Simulation summary

With DFT-HSE06, we obtain for Ba3SnS4O in R3m a theoretical energy gap of 3.33 eV.

Calculations on SiC in Imm2 (+1.5% biaxial strain in the (001) plane) with DFT-r2SCAN yield a lowest q = 0 optical phonon frequency ν_opt (minus sign if imaginary) of 327.1 cm-1.

With DFT-PBEsol, we obtain for AlGaTe₃ in No. 161 a formation energy of -0.23 eV/atom.

With DFT (LDA), we obtain for Ga5AlN4Sb2 in Pmm2 (remark: doubtful: it includes the strain energy of another functional's geometry) a formation energy of -0.35 eV/atom.

Calculations on GeIn₂S₂Te₂ in No. 160 with r²SCAN+rVV10 yield a near-Fermi-level density of states (DOS, window half-width ≈ 0.2 eV) of 0.250 states/eV per atom.

Calculations on AlAsGa₃N₃ in No. 8 (on the lattice of AlGa3N3P) with DFT-r2SCAN (remark: without LO-TO splitting) yield a highest-frequency Γ mode without LO–TO splitting of 625 cm-1.

Calculations on InKMo₂O₈ in No. 164 with DFT-PBEsol yield a static εr of 7.3.

Calculations on ScAsSe3 in P21/m with DFT-r2SCAN yield a formation energy of -1.00 eV/atom.